Calculated properties

formula, case, method, remark, result
GeI4 adsorbed on hydroxylated α-cristobalite SiO2(101) with 4.9 single Si–OH groups per nm², "coverage 0.61 per nm², intact", r2SCAN+rVV10, -, "shortest hydrogen bond (O-H···I, from the surface's H to the acceptor) 2.69 Å; largest change in Ge-I bond length on adsorption 0.026 Å"
OH-terminated amorphous HfO2 (6.7 OH nm⁻²), surface O atom (bonded to 3 Hf; 3.4 Å below the surface's top heavy atom; one of 6 alike), HSE06 ΔSCF on r2SCAN+rVV10 geometries, "its lab check passed, but had no case like this; one small patch, and a learned potential made the glass", "core-level O 1s binding energy (from the vacuum level, calibrated to one measured line) 534.42 eV; core-level O 1s binding-energy shift (relative to the substrate's own line) 0.07 eV"
the reaction CH3C(O)CHCHCHCH* → CH3C(O)CHCHCHC* + H* on Ru(0001), -, RPBE//rev-vdW-DF2, -, activation barrier from the adsorbed reactant 0.32 eV
gaseous tris(diethylamido)aluminium (Al(NEt2)3), "C atom (bonded to 3 H and C; one of 6 alike), isolated molecule", r2SCAN ΔSCF on r2SCAN+rVV10 geometries, "its lab check passed, but lacked some of these elements", "core-level C 1s binding energy (from the vacuum level, calibrated to one measured line) 290.09 eV; core-level C 1s binding-energy shift (relative to C bonded to 4 H in gaseous CH4) -0.75 eV; initial-state part of the C 1s shift (relative to C bonded to 4 H in gaseous CH4) 0.09 eV; final-state (screening) part of the C 1s shift (relative to C bonded to 4 H in gaseous CH4) -0.84 eV"
reaction Mo(CH2CHCH2)(Cp)* → Mo(Cp)* + CH2CHCH2* on Mo(111), -, rev-vdW-DF2, this method puts whole depositions too far uphill, reaction energy (each species adsorbed separately) -0.53 eV
cubic dysprosium sesquioxide, "point defect Sb_{Dy}, on the 8a site with 6 O neighbours at a mean 2.28 Å", G₀W₀@r2SCAN + r2SCAN relaxation energies, the host's gap may be too narrow; not converged with the cell's size; not checked against measurements; 4f levels left out, transition level above valence band (+2/0) 3.32 eV; transition level above valence band (0/-2) 4.75 eV
gas-phase dissociative ionization e⁻ + ZnMe(StBu) → Zn(StBu)⁺ + CH3 + 2 e⁻, -, B2GP-PLYP-D3(BJ)//ωB97X-D3(BJ), not checked against measurements, thermochemical threshold energy at 0 K 10.54 eV
surface reaction PO(ads) → O(ads) + P(ads) on Rh(211), -, harmonic transition-state theory on rev-vdW-DF2, this method missed its lab check on barriers, "log10 of the forward rate constant in s⁻¹ (200 °C) 2.9; log10 of the forward rate constant in s⁻¹ (300 °C) 4.6; log10 of the forward rate constant in s⁻¹ (400 °C) 5.7; log10 of the backward rate constant in s⁻¹ (300 °C, per site at unit coverages) 3.5"
gaseous Ga(CH2tBu)Cl2, name: dichloro(neopentyl)gallium, binary-encounter-Bethe (BEB) theory on Hartree-Fock orbitals with an ωB97M-V threshold, not checked against measurements, total electron-impact ionization cross section at 12 eV 0.194 Å²; total electron-impact ionization cross section at 15 eV 1.97 Å²; total electron-impact ionization cross section at 20 eV 6.85 Å²; total electron-impact ionization cross section at 30 eV 13.9 Å²; total electron-impact ionization cross section at 50 eV 19.9 Å²; total electron-impact ionization cross section at 70 eV 21.3 Å²
gas-phase reaction CHICO → CHI + CO, -, ωB97M-V//PBE0-D3(BJ), not checked against measurements; a ground state's spin is unsure, reaction enthalpy at 298 K 282.6 kJ/mol
the gas-phase dissociative electron attachment e⁻ + AlH(nPr) → AlH⁻ + nPr, -, r2SCAN-D4//ωB97X-D3(BJ), not checked against measurements, thermochemical threshold energy at 0 K 1.45 eV
pristine TiN(100), "reaction Hf(NO3)4 → HfN3O9* + NO3* (in which further bonds part too), 1.16 nm² cell, gas at 10 Pa", transition-state theory on r2SCAN+rVV10, "this method missed its lab check on sticking probabilities; a lower, reacted state exists; an upper limit; no saddle was found", log10 of the reaction probability per collision (250 °C) 0.0
a 5-layer stack of MoSe2 in AbA BcB CaC AbA BcB stacking, "sites lettered from the bottom, anions in capitals", optB86b-vdW, not checked against measurements, mean electrostatic potential at layer 2's atoms minus layer 1's (from the bottom) -42.1 mV; mean electrostatic potential at layer 3's atoms minus layer 2's (from the bottom) -52.4 mV; mean electrostatic potential at layer 4's atoms minus layer 3's (from the bottom) -52.6 mV; mean electrostatic potential at layer 5's atoms minus layer 4's (from the bottom) -60.1 mV
HCN_ads on iridium (211), -, rev-vdW-DF2, this method missed its lab check, "adsorption energy (negative if bound) -2.01 eV; formation energy (against CH4(g), NH3(g) and H2(g)) 1.20 eV"
removal of CO from gaseous W(C2H4)(CO)4 to leave W(C2H4)(CO)3, -, ωB97M-V//ωB97X-D3(BJ), not checked against measurements, bond dissociation energy at 0 K 1.85 eV
initially clean amorphous InGaZnO4 after adsorption of 3.4 HBr/nm², "removal of one surface atom as H2O(g), 1.16 nm² cell", HSE06//r2SCAN+rVV10, "not checked against measurements; a rebuilt layer, which a real surface needn't reach; an upper bound; one patch of a glass that a learned potential made", "removal energy (at the easiest site found, with any ligands taken from the surface) 1.63 eV"